{"formula": "InGaZnO₄ (amorphous)", "case": "Zn atom (bonded to 4 O; 3.33 Å from the defect) at an O vacancy with one H 4.2 Å away (charge -1; as H on metal; the missing O was bonded to 2 In, 1 Ga and 1 Zn; the metals nearest to the vacant site are In at 1.6 Å, In at 2.0 Å, Zn at 2.2 Å, Ga at 3.3 Å and Ga at 3.4 Å)", "xc": "HSE06 on r2SCAN geometries", "remark": "such values missed their lab check; a learned potential made the glass; metals trap two of the electrons, and in HSE06 such forms are almost never as stable as charge +1", "quadrupole coupling C_Q of ⁶⁷Zn [MHz]": 19.0}
{"formula": "Hf₀.₅Zr₀.₅O₂ (polar orthorhombic, No. 29) doped with Mg and W on 6.25% and 6.25% of the cation sites respectively", "case": "zero stress, single Hf₁₄Zr₁₄Mg₂W₂O₆₄ SQS, homogeneous polarization switching via Pbcm, O ions crossing the cation planes", "xc": "r2SCAN meta-GGA", "remark": "the same calculation in r2SCAN+rVV10 missed its lab check; real films switch at far lower fields", "intrinsic coercive field from the path's steepest slope (forward) [MV/cm]": 16.6, "intrinsic coercive field from the path's steepest slope (backward) [MV/cm]": 15.6}
{"formula": "hafnium oxide", "sg": "Pca2₁", "case": "Ta dopant on a Hf site complexed with a Si dopant on a Hf site, charge -2, spin 1/2, about C1 symmetry, nucleus: Ta with 7 O at 1.99 to 2.34 Å, part of the defect and with the most spin", "xc": "HSE06 hybrid DFT", "remark": "transition-metal guests' couplings missed their lab check; the electron may be partly the host's own; the orbital term is left out, and may be large; the isotropic part lacks core polarization; in a test radical the isotropic part was over 25% off the all-electron value", "axial ¹⁸¹Ta hyperfine coupling b (A∥ = a + 2b) [MHz]": -75.8}
{"formula": "a-In-Zn-O (cation ratio In:Zn = 2:1)", "case": "In atom (bonded to 6 O at 2.13 to 2.41 Å), no defects, quench #7", "xc": "r2SCAN with semicore states", "remark": "such values missed their lab check, which had only other elements; a learned potential made the glass", "quadrupole coupling C_Q of ¹¹⁵In [MHz]": 147}
{"formula": "splitting of adsorbed Ir(acac)(CO)₂ into Ir(CH₃C(O)CC(CH₃)O)(CO)₂* and H* on Ir(211) with a preadsorbed O density of 7.7 per nm²", "case": "1.82 nm² cell, acac: acetylacetonate", "xc": "harmonic transition-state theory on optB88-vdW//rev-vdW-DF2", "remark": "the same calculation in rev-vdW-DF2 missed its lab check on clean surfaces' barriers; may be too fast, as any rise to the separated fragments isn't counted", "log10 of the reaction probability per collision from the gas (300 °C, if the layer doesn't block it)": -4.5}
{"formula": "wurtzite aluminum nitride", "sg": "P6₃mc", "case": "Ag dopant on an Al site, net magnetization 1 μB (q = -1), 0 μB (q = -2)", "xc": "r2SCAN meta-GGA", "remark": "such energies were too low in their lab check", "vertical emission energy if radiative (electron capture at charge -1) [eV]": 2.21, "vertical photoionization energy (electron release from charge -2) [eV]": 3.41, "vertical emission energy if radiative (hole capture at charge -2) [eV]": 1.50, "vertical photoionization energy (hole release from charge -1) [eV]": 2.69}
{"formula": "monoclinic zirconia", "case": "Sr dopant on a Zr site, total spin moment of 0 μB in the 0 charge state and 1 μB in the -1 charge state, with a metastable structure in the -1 charge state", "xc": "r2SCAN meta-GGA", "remark": "one charge is never the lowest (negative U); from an extrapolated curve; such values missed their lab check", "relaxation energy (charge 0, from the geometry of charge -1) [eV]": 2.38, "relaxation energy (charge -1, from the geometry of charge 0) [eV]": 3.97}
{"formula": "amorphous In-Zn oxide (In:Zn = 5:1)", "case": "O atom (bonded to 3 In and 1 Zn; 3.98 Å from the defect) at interstitial H (charge -1; as a hydroxyl; nearest metals Zn at 2.3 Å, Zn at 2.6 Å, In at 2.7 Å, In at 2.7 Å and In at 3.0 Å)", "xc": "LAK on r2SCAN geometries", "remark": "such values missed their lab check; a learned potential made the glass; it may ionize in a larger cell; metals trap two of the electrons, and in HSE06 such forms are almost never as stable as charge +1; includes a lasting rearrangement of the glass", "quadrupole coupling C_Q of ¹⁷O [MHz]": 1.82}
{"formula": "acetic acid adsorbed on α-cristobalite SiO2(101) with 4.9 Cl per nm²", "case": "coverage 0.61 per nm², intact", "xc": "HSE06-D3//r2SCAN+rVV10", "remark": "not checked against measurements", "adsorption energy (negative if bound) [eV]": -0.40}
{"formula": "diamond(100)-(2×1), with one H on each dimer atom", "case": "etch step Cl2(g) → 2 Cl (near the surface, with no covalent bond to it), with none of the surface's bonds parted (the first reaction of Cl2 near the C-C dimer bond of (*C)2(*CH)CH), 1.01 nm² cell", "xc": "transition-state theory on RPBE//r2SCAN+rVV10", "remark": "r2SCAN+rVV10 missed its lab check on barriers; a spin crossing wasn't calculated; another bond may react more easily; its electronic state is in doubt", "log10 of the rate of crossing the barrier in s⁻¹ (from the gas at 1 Torr, per free site, 25 °C)": -22.7, "log10 of the rate of crossing the barrier in s⁻¹ (from the gas at 1 Torr, per free site, 250 °C)": -11.4, "log10 of the rate of crossing the barrier in s⁻¹ (from the gas at 1 Torr, per free site, 600 °C)": -5.3}
{"formula": "Nb at the Σ7 (0001) twist grain boundary in hcp Ru", "case": "substituting on the most open Ru site, one solute atom per 1.33 nm²", "xc": "r2SCAN meta-GGA", "remark": "this method missed its lab check", "segregation energy from a substitutional site in bulk Ru (negative if bound) [eV]": -0.32}
{"formula": "rhodium", "sg": "Fm3̄m", "case": "randomly distributed substitutional Ar on Rh sites, 5.8 defects per 100 lattice sites", "xc": "LDA on PBEsol geometries", "density of states at the Fermi level [states/(eV atom)]": 1.3}
{"formula": "hydroxylated tetragonal SrTiO3(001), SrO-ended, with 3.3 OH that bridge two Sr and 3.3 lattice OH per nm²", "case": "etch step *Ti + *OH + HF(g) + NH3(g) → *Ti-F + H2O(g) + NH3(g) (HF turning OH into H2O, with NH3 as the proton's relay, with its F going to Ti), 1.21 nm² cell", "xc": "r2SCAN+rVV10", "remark": "the surface is metastable, as it has a lower form", "length of the new Ti-F bond in the product [Å]": 2.12}
{"formula": "wurtzite gallium nitride", "case": "Mn dopant on a Ga site, charge state +2, 2 unpaired electrons, free-carrier scattering neglected, defect concentration 1 × 10²⁰ cm⁻³, directionally averaged", "xc": "r2SCAN + T-matrix and Boltzmann transport", "remark": "this method missed its lab check on dopants that give free carriers; the defect's scattering is probably a little low; leaves out scattering by the defect's spin or reorientation; the change in the bonds probably reaches beyond the atoms calculated", "lattice thermal conductivity at 300 K (with only the defect's force-constant change) [W/(m K)]": 160}
{"formula": "initially clean Si(111)-(2×2) adatom–rest-atom surface after adsorption of 15.6 Br atoms per nm²", "case": "removal of one surface atom as SiBr4(g), surface unit cell of 1.53 nm²", "xc": "rev-vdW-DF2//r2SCAN+rVV10", "remark": "not checked against measurements; a rebuilt layer, which a real surface needn't reach; an upper bound", "removal energy (at the easiest site found, with any ligands taken from the surface) [eV]": 1.01}
{"formula": "θ-CuAl₂ (211) twin boundary with Ag replacing Al", "case": "1.36 at/nm² of solute", "xc": "RPBE", "remark": "not checked against measurements; may include another fault beside the boundary", "segregation energy from the same sort of site in bulk CuAl2 (negative if bound) (most stable site) [eV]": -0.34}
{"formula": "2H-molybdenum disulfide", "sg": "P6₃/mmc", "case": "Al dopant on a Mo site", "xc": "DD-RSH-CAM", "remark": "a lower state may be missing; this method missed its lab check", "transition level below conduction band (-1/-2) [eV]": 0.49}
{"formula": "SiH(CH₃)₃* on Mo(110) with C5H5 preadsorbed at 2.3 nm⁻²", "case": "1.75 nm² surface supercell", "xc": "rev-vdW-DF2", "remark": "this method missed its lab check on clean surfaces; an adsorbed state may be short-lived", "adsorption energy (negative if bound) [eV]": -0.69}
{"formula": "VN", "sg": "P-6m2", "case": "Mn migration by the vacancy mechanism, on N's site, paired with a vacancy of N", "xc": "optB86b-vdW on r2SCAN geometries", "remark": "not checked against measurements", "solute-vacancy binding energy (positive if they attract) [eV]": 0.45}
{"formula": "In-N hydrolysis step in acidic wet etching of InN (modeled by the In(OH)F(H₂O)-NHIn(OH)₂(H₂O) cluster) with aqueous H₃O⁺", "case": "microsolvated by 3 additional H2O, c(etchant) = 1 mol/L, bond hydrolysis", "xc": "PBE0-D3(BJ)/SMD//B3LYP-D4", "remark": "this method missed its lab check; includes the metal's uptake of water; the metal may hold too few waters; forms with a further bridge, which can be much lower, were left out", "Gibbs energy of the transition state relative to the separated reactants (In-N breaks and H transfer, 25 °C) [kJ/mol]": 11.6, "Gibbs energy of the product complex relative to the separated reactants (25 °C) [kJ/mol]": -70.6}
{"formula": "3C-silicon carbide", "case": "Au dopant on a Si site, net magnetization 2 μB (q = -1), 1 μB (q = -2)", "xc": "HSE06 hybrid DFT", "remark": "the spin is unsure; such energies were too low in their lab check", "vertical photoionization energy (electron release from charge -2) [eV]": 0.32, "vertical emission energy if radiative (hole capture at charge -2) [eV]": 1.91}
{"formula": "niobium diboride", "sg": "P6/mmm", "case": "Mg in an interstitial position", "xc": "PBEsol on r2SCAN geometries", "remark": "not checked against measurements; it pushes an atom of B off its site", "solution energy (against bulk Mg) [eV]": 9.83}
{"formula": "amorphous In-Zn oxide (In:Zn = 1:2)", "case": "Zn atom (bonded to 4 O at 1.99 to 2.04 Å) (the lower in coupling of 2 such), defect-free, quenched sample 5", "xc": "LAK on r2SCAN geometries", "remark": "such values missed their lab check; a learned potential made the glass; the sign means little, as η is near 1", "quadrupole coupling C_Q of ⁶⁷Zn [MHz]": -16.7}
{"formula": "amorphous In-Ga oxide (In:Ga = 1:5)", "case": "Ga atom (bonded to 6 O at 1.92 to 2.27 Å), defect-free, quenched sample 7", "xc": "r2SCAN with semicore states", "remark": "such values missed their lab check; a learned potential made the glass", "quadrupole coupling C_Q of ⁷¹Ga [MHz]": 18.7}